HfTaC2 (#166) was studied in vdW-DF2, where its formation energy equals -0.87 eV/atom.
Lu2Cr4Si3P2 (#72) was studied in GGA-PBE, where its formation energy equals -0.49 eV/atom.
MnSe2 (#205) was studied in SevenNet-l3i5 (machine-learned potential), where its formation energy equals -0.32 eV/atom.
Within LDA, HfZrO4 (#88) (remark: doubtful: it includes the strain energy of another functional's geometry) is found to have a formation energy of -3.86 eV/atom.
InGaSSe (#187) was studied in LDA (remark: doubtful: it includes the strain energy of another functional's geometry), where its formation energy equals -0.56 eV/atom.
MnZnSe2 (#8) was studied in GGA-PBEsol, where its formation energy equals -0.45 eV/atom.
AuCu2In (#216) was studied in SevenNet-l3i5 (machine-learned potential), where its formation energy equals 0.00 eV/atom.
La2CuP2Se (#187) was studied in r²SCAN (remark: doubtful: it includes the strain energy of another functional's geometry), where its formation energy equals -1.06 eV/atom.